Computed values

crystal	space group	system	theory	remark	ΔE_sub [eV]
Sn4S5Se3	R3m	Nb substituting for Sn (next to 3 S and 3 Se), 1 in 8	r2SCAN	-	-0.95
LaAl₆	P4/nbm	Zr-on-La substitution (Zr_La), 1 out of 4	PBEsol	-	1.05
orthorhombic BaBr2	Pnma	I substituting for Br (3-fold site), 1 in 16	PBEsol	-	0.50
Cu3Au-type HfRh₃	-	Sc-on-Hf substitution (Sc_Hf), 1 out of 8	MACE-MPA-0 (machine-learned potential)	-	0.67
ZrCl₃	P6₃/mcm	vanadium-on-Zr substitution, 1 out of 6	SevenNet-0 (machine-learned potential)	doubtful: it includes the strain energy of another functional's geometry	1.12
Li₂NbBiO₆	R3̄	Ti-on-Bi substitution (Ti_Bi), 1 out of 4	PBE	-	-5.53
Mo₆IrAu	Pm3̄	In-on-Au substitution (In_Au), 1 out of 4	PBE	-	0.09
CoNiSi₄	Pmmn	Sb-on-Si substitution (Sb_Si) (10-fold site), 1 out of 16	PBEsol	doubtful	1.84
GeSi₂N₄	I4̄2d	Al-on-Si substitution (Al_Si), 1 out of 8	SevenNet-l3i5 (machine-learned potential)	-	0.66
NaPd3	I4/mmm	Au substituting for Pd (site 1 of 2), 1 in 24	PBEsol	-	-0.46
W₂MoVS₈	Pmm2	Bi-on-W substitution (Bi_W) (site 2 of 2), 1 out of 4	PBE+D3(BJ)	-	5.18
TlIn₃N₄	P3m1	Hg-on-In substitution (Hg_In) (site 2 of 3), 1 out of 12	PBEsol	-	3.21
CdZnSSe	P3m1	Br-on-Se substitution (Br_Se), 1 out of 9	PBE	doubtful: it includes the strain energy of another functional's geometry	0.53
WMo₃Se₂Te₆	Imm2	P-on-Se substitution (P_Se), 1 out of 4	r2SCAN+rVV10	doubtful: it includes the strain energy of another functional's geometry	1.12
NiCuAl₄	P3m1	Hg-on-Al substitution (Hg_Al) (next to 3 Ni), 1 out of 16	r2SCAN	-	1.32
ordered GaP₀.₅As₀.₅	P3m1	Se-on-P substitution (Se_P), 1 out of 9	PBE	doubtful	0.32